Calculations on ScVO2Br2 (space group Pmm2) with r2SCAN+SOC yield a MAE per unit volume of 0.055 MJ/m³ and a magnetic anisotropy ΔE of 0.039 meV per magnetic atom.
Calculations on Hf3FeIr2 (space group Cmmm, No. 65) with r2SCAN+SOC yield a MAE per unit volume of 1.08 MJ/m³ and a magnetic anisotropy ΔE of 0.69 meV per magnetic atom.
Calculations on Sc2Co3Ni (space group P63/mmc, No. 194) with r2SCAN+SOC yield a MAE per unit volume of 0.44 MJ/m³, a magnetic anisotropy ΔE of 0.074 meV per magnetic atom, an anisotropy field of 2.2 T, a magnetic hardness parameter of 1.49 and a theoretical limit of the magnetic energy product (BH)_max of 49 kJ/m³.
Calculations on VCoRhZn (space group P4mm, No. 99) with r2SCAN+SOC yield a MAE per unit volume of 0.27 MJ/m³ and a magnetic anisotropy ΔE of 0.087 meV per magnetic atom.
With r2SCAN+SOC, we obtain for Fe2AlSi (space group P4/mmm, No. 123) a MAE per unit volume of -0.023 MJ/m³ and a magnetic anisotropy ΔE of -0.0030 meV per magnetic atom.
Calculations on CrGeSe3 (space group R-3, No. 148) with r2SCAN+SOC yield a MAE per unit volume of -0.0092 MJ/m³ and a magnetic anisotropy ΔE of -0.0064 meV per magnetic atom.
Calculations on MoPt9Zn2 (space group P4/mmm, No. 123) with r2SCAN+SOC yield a MAE per unit volume of 0.16 MJ/m³ and a magnetic anisotropy ΔE of 0.18 meV per magnetic atom.
With r2SCAN+SOC, we obtain for Rb2MnO3 (space group Cmcm) a MAE per unit volume of 0.14 MJ/m³ and a magnetic anisotropy ΔE of 0.089 meV per magnetic atom.
With r2SCAN+SOC, we obtain for Ti3CoPt2 (space group P4/mmm, No. 123) a MAE per unit volume of -0.87 MJ/m³ and a magnetic anisotropy ΔE of -0.24 meV per magnetic atom.
Calculations on FeN (space group Pmmn, No. 59) with r2SCAN+SOC yield a MAE per unit volume of 0.28 MJ/m³ and a magnetic anisotropy ΔE of 0.041 meV per magnetic atom.
With r2SCAN+SOC, we obtain for AlCrV2O6 (space group R3) a MAE per unit volume of -0.35 MJ/m³ and a magnetic anisotropy ΔE of -0.069 meV per magnetic atom.
Calculations on YCoSn (space group Pnma, No. 62) with r2SCAN+SOC yield a MAE per unit volume of 0.068 MJ/m³ and a magnetic anisotropy ΔE of 0.027 meV per magnetic atom.
Calculations on MnGe2O6 (space group P42/mnm) with r2SCAN+SOC yield a MAE per unit volume of -0.15 MJ/m³ and a magnetic anisotropy ΔE of -0.079 meV per magnetic atom.
Calculations on Sc2TiCu (space group P4/mmm, No. 123) with r2SCAN+SOC yield a MAE per unit volume of 0.010 MJ/m³ and a magnetic anisotropy ΔE of 0.0050 meV per magnetic atom.
Calculations on TaFeNiPt (space group Pmmm, No. 47) with r2SCAN+SOC yield a MAE per unit volume of 0.24 MJ/m³ and a magnetic anisotropy ΔE of 0.082 meV per magnetic atom.
Calculations on Ti3FeCo2 (space group P4/mmm) with r2SCAN+SOC yield a MAE per unit volume of -0.035 MJ/m³ and a magnetic anisotropy ΔE of -0.0058 meV per magnetic atom.
Calculations on Nb7Ni6 mu phase with r2SCAN+SOC yield a MAE per unit volume of -0.012 MJ/m³, a magnetic anisotropy ΔE of -0.0023 meV per magnetic atom and a spin part of the magnetisation of 0.10 T.
With r2SCAN+SOC, we obtain for Ni2Pt2Cu (space group Immm, No. 71) a MAE per unit volume of 0.74 MJ/m³, a magnetic anisotropy ΔE of 0.15 meV per magnetic atom, an anisotropy field of 4.6 T, a magnetic hardness parameter of 2.41 and a theoretical limit of the magnetic energy product (BH)_max of 32 kJ/m³.
Calculations on Ba3Ti2VO8 (space group P-3m1, No. 164) with r2SCAN+SOC yield a MAE per unit volume of 0.0037 MJ/m³ and a magnetic anisotropy ΔE of 0.0050 meV per magnetic atom.
With r2SCAN+SOC, we obtain for CrB2 (space group P63/mmc) a MAE per unit volume of 0.0053 MJ/m³.
With r2SCAN+SOC, we obtain for TiVMoMn (space group P4mm, No. 99) a MAE per unit volume of 0.40 MJ/m³ and a magnetic anisotropy ΔE of 0.073 meV per magnetic atom.
With r2SCAN+SOC, we obtain for CrFeB (space group P-62m) a MAE per unit volume of 0.18 MJ/m³ and a magnetic anisotropy ΔE of 0.016 meV per magnetic atom.
Calculations on MnNi5Al4 (space group P4/mmm) with r2SCAN+SOC yield a MAE per unit volume of -0.41 MJ/m³ and a magnetic anisotropy ΔE of -0.10 meV per magnetic atom.
With r2SCAN+SOC, we obtain for MnB4 (space group Pnnm, No. 58) a MAE per unit volume of 0.020 MJ/m³ and a magnetic anisotropy ΔE of 0.0045 meV per magnetic atom.
Calculations on Fe6RhPd5 (space group Immm, No. 71) with r2SCAN+SOC yield a MAE per unit volume of 0.81 MJ/m³, a magnetic anisotropy ΔE of 0.14 meV per magnetic atom, an anisotropy field of 1.3 T, a magnetic hardness parameter of 0.66 and a theoretical limit of the magnetic energy product (BH)_max of 468 kJ/m³.
With r2SCAN+SOC, we obtain for YFe2P2 (space group I4/mmm, No. 139) a MAE per unit volume of 0.22 MJ/m³ and a magnetic anisotropy ΔE of 0.048 meV per magnetic atom.
With r2SCAN+SOC, we obtain for FrGdSe2 (space group R-3m, No. 166) a MAE per unit volume of 0.14 MJ/m³ and a magnetic anisotropy ΔE of 0.12 meV per magnetic atom.
Calculations on Y3Co2Cu (space group P4/mmm, No. 123) with r2SCAN+SOC yield a MAE per unit volume of -0.071 MJ/m³ and a magnetic anisotropy ΔE of -0.027 meV per magnetic atom.
Calculations on Zr2CoAg (space group P4/mmm, No. 123) with r2SCAN+SOC yield a MAE per unit volume of 0.059 MJ/m³ and a magnetic anisotropy ΔE of 0.027 meV per magnetic atom.
With r2SCAN+SOC, we obtain for Sc3Co3Zn8 (space group Immm, No. 71) a MAE per unit volume of 0.28 MJ/m³, a magnetic anisotropy ΔE of 0.13 meV per magnetic atom, an anisotropy field of 3.0 T, a magnetic hardness parameter of 2.48 and a theoretical limit of the magnetic energy product (BH)_max of 12 kJ/m³.
Calculations on Mn2FeRh (space group I-4m2, No. 119) with r2SCAN+SOC yield a MAE per unit volume of 0.15 MJ/m³, a magnetic anisotropy ΔE of 0.017 meV per magnetic atom, an anisotropy field of 0.52 T, a magnetic hardness parameter of 0.61 and a theoretical limit of the magnetic energy product (BH)_max of 99 kJ/m³.
With r2SCAN+SOC, we obtain for Cr2AlSi3 (space group P4mm, No. 99) a MAE per unit volume of 0.0071 MJ/m³ and a magnetic anisotropy ΔE of 0.0016 meV per magnetic atom.